Simulation summary

formula, symmetry, functional, average volume per atom [A^3/atom]
tetragonal calcium ruthenium indium nitride Ca2RuInN, #123, r²SCAN, 19.5
tetragonal Mg-Ga compound Mg3Ga2, #127, r²SCAN, 19.8
monoclinic Rb2ThBr4F2, #12, r2SCAN+rVV10, 30.6
monoclinic mercury tin sulfide Hg2SnS, #11, r2SCAN+rVV10, 25.5